First-principles data

At the LDA on r²SCAN+rVV10 geometries level, a free-standing (011) film of 6 cation layers cut from polar orthorhombic (Pca21) Hf0.5Zr0.5O2 (polar axis c, Hf and Zr in alternate planes, with 1 × (OH⁻ added on the positive face and H⁺ added on the negative face) per 37 Å² cell) (remark: not checked against measurements; the bare film is only metastable) shows an energy change from the bare film (per pair of charges put on the faces, taking up H2O, negative if favorable) of -3.408 eV.